{"compound": "BuOH adsorbed on W(110), with half a layer of O in threefold hollows (2×1)", "system": "intact molecule, surface coverage 0.88 nm^-2", "method": "rev-vdW-DF2", "shortest adsorbate–surface O–W distance [Å]": 2.25}
{"compound": "the reaction CH2CHC(O)CHC* → CHCHC(O)CHC* + H* on Ru(0001)", "method": "harmonic transition-state theory on r2SCAN+rVV10//rev-vdW-DF2", "remark": "the same calculation in rev-vdW-DF2 missed its lab check on barriers", "lg(k_fwd/s⁻¹) at 200 °C": 9.7, "lg(k_fwd/s⁻¹) at 300 °C": 10.2, "lg(k_fwd/s⁻¹) at 400 °C": 10.6, "log10 of the site-normalized backward rate constant in s⁻¹ at unit coverages, 300 °C": 6.8}
{"compound": "interstitial H in amorphous InGaZnO4 of low density (5.53 g/cm³)", "system": "168-atom sample no. 2", "method": "r2SCAN + transition-state theory", "remark": "a learned potential made the glass; not checked against measurements", "D(H⁺)/D(D⁺) at 100 °C": 5.9, "D(H⁺)/D(D⁺) at 200 °C": 3.1, "D(H⁺)/D(D⁺) at 300 °C": 2.2, "D(H⁺)/D(D⁺) at 400 °C": 1.9}
{"compound": "wurtzite GaN with Mg on 16.7% of the cation sites and Zr on 16.7% of the cation sites", "system": "(0001) film at -2% biaxial strain, one quasi-random Ga32Mg8Zr8N48 cell", "method": "r2SCAN+rVV10", "volume per cation [Å^3]": 23.81, "axial ratio": 1.646, "average internal parameter u": 0.3763, "half the trace of the in-plane stress tensor (tensile positive) [GPa]": -6.7}
{"compound": "amorphous multicomponent oxide with In, Ga and Zn cations in a mole ratio of 3:1:1", "system": "In atom (bonded to 6 O; 2.80 Å from the defect) at an O vacancy holding one H (charge -1; as H on metal; the missing O was bonded to 3 In and 1 Ga; nearest metals Ga at 1.4 Å, In at 2.0 Å, In at 2.5 Å, In at 3.6 Å and Ga at 3.9 Å)", "method": "r2SCAN", "remark": "such values missed their lab check, which had only other elements; a learned potential made the glass; metals trap two of the electrons, and in HSE06 such forms are almost never as stable as charge +1", "¹¹⁵In NQCC (C_Q) [MHz]": 155, "EFG asymmetry parameter η": 0.60}
{"compound": "m-ZrO2", "system": "defect pair of a Ge atom occupying a Zr lattice site and a N atom occupying an O lattice site, q = +3, 3-coordinate O site, point group C1", "method": "PBEsol at r2SCAN's lattice", "interatomic distance d_N–O from the defect N, averaged over 2 adjacent O atoms [Å]": 1.414}
{"compound": "m-HfO2", "system": "defect pair of a Sn atom occupying a Hf lattice site and the N interstitial, charge -3, on the O site with 3 Hf at 2.04 to 2.14 Å, atom: Sn with 6 O at 2.04 to 2.32 Å and 1 N at 2.14 Å, part of the defect", "method": "r2SCAN", "ground-state q_Bader(Sn) [e]": 2.44}
{"compound": "α-cristobalite SiO2(101) surface with 2.4 OSi(CH3)3 and 2.4 OH groups per nm²", "system": "C atom (in C6H10; bonded to 2 C, and to Si of the surface) of reacted 3-hexyne (turned into C7H13 (with CH3 from the slab, on Si)), at a coverage of 0.61/nm²", "method": "r2SCAN ΔSCF on r2SCAN+rVV10 geometries", "remark": "its lab check passed, but had no case like this; one of several forms of this termination; other products may be lower", "C 1s core ionization energy (relative to the vacuum level of the surface with no adsorbate, calibrated using one experimental peak) [eV]": 288.19}
{"compound": "aqueous cleavage of the Si-Si bond of Si(OSiH3)(SiH3)2-SiH3 (a cluster model of silicon under its native oxide) by F⁻", "system": "3 additional explicit water molecules, 1 M etchant, associative mechanism", "method": "r2SCAN-D4/SMD//B3LYP-D4", "remark": "this method missed its lab check; no saddle was found, so a constrained structure stands in for it", "Gibbs free energy of TS2 (Si–Si bond cleavage) relative to the separated reactants at 25 °C [kJ/mol]": 74.0}
{"compound": "an isolated pair of neutral Ca and Fe atoms", "system": "lowest electronic state found, positive if the Fe end is positive", "method": "scalar-relativistic r2SCAN", "dipole moment function μ(R) at R = 0.2 Å [D]": 1.54, "dipole moment function μ(R) at R = 0.25 Å [D]": -3.41, "dipole moment function μ(R) at R = 0.3 Å [D]": -3.29, "dipole moment function μ(R) at R = 0.35 Å [D]": -3.38, "dipole moment function μ(R) at R = 0.4 Å [D]": -3.45, "dipole moment function μ(R) at R = 0.45 Å [D]": -3.45}
{"compound": "C2H5* fragmentation step giving CH3* + CH2* on an Ni(111) slab", "method": "harmonic transition-state theory on RPBE//rev-vdW-DF2", "lg(k_fwd/s⁻¹) at 200 °C": 2.9, "lg(k_fwd/s⁻¹) at 300 °C": 4.7, "lg(k_fwd/s⁻¹) at 400 °C": 6.1, "log10 of the site-normalized backward rate constant in s⁻¹ at unit coverages, 300 °C": 6.3}
{"compound": "polar orthorhombic (Pca21) Hf0.5Zr0.5O2 with Ga on 3.12% of the cation sites and Ta on 3.12% of the cation sites", "system": "0 GPa, Hf15Zr15GaTaO64 quasirandom supercell, single configuration", "method": "LDA", "remark": "not checked against measurements", "direction-averaged optical permittivity": 5.35}
{"compound": "the aqueous cleavage of the Ge-H bond of GeH(GeH3)2-H (a cluster model of germanium) by water (helped by NH3)", "system": "3 further explicit waters, etchant at 1 mol/L, direct path with no adduct", "method": "PBE0-D3(BJ)/SMD//B3LYP-D4", "remark": "this method missed its lab check; ωB97M-V's barriers for Ge and SiGe are far above those from measured etch rates", "Gibbs energy of activation at 25 °C taken as the largest increase from the reactants or any preceding minimum [kJ/mol]": 137.4, "common logarithm of the transition-state theory (TST) rate per bond per second in 1 molar etchant at 25 °C": -11.3}
{"compound": "benzaldehyde adsorbed on Si(100)-(2×1), with one H on each dimer atom", "system": "intact molecule, surface coverage 0.85 nm^-2", "method": "r2SCAN+rVV10", "remark": "at best metastable, as a reacted form is lower in r2SCAN+rVV10", "sum of the net atomic Bader charges over the adsorbate [e]": -0.03, "vacuum level shift upon adsorption [eV]": -0.87}
{"compound": "the gas-phase dissociative ionization e⁻ + RuI2 → RuI⁺ + I + 2 e⁻", "method": "PBE0-D3(BJ)//ωB97X-D3(BJ)", "remark": "not checked against measurements; includes a large, rough spin-orbit shift", "0 K thermochemical threshold energy [eV]": 10.58}
{"compound": "an O vacancy near the interface of amorphous SiO2 on amorphous InGaZnO4", "system": "5.6 Å into the amorphous SiO2 from interface 1, at a site bonded to 2 Si", "method": "r2SCAN", "remark": "one site in one model; one charge is only metastable; not converged with the cell's size; the same calculation in HSE06 missed its lab check", "E_t − E_v (+2/+1), a-InGaZnO4 [eV]": 2.42, "E_t − E_v (+1/0), a-InGaZnO4 [eV]": 2.85}